## BIrRh (Fdd2, #43)
r2SCAN meta-GGA results
resistivity × MFP, worst axis: 15.8 ×10⁻¹⁶ Ω m²
degree of transport spin polarisation: 22 %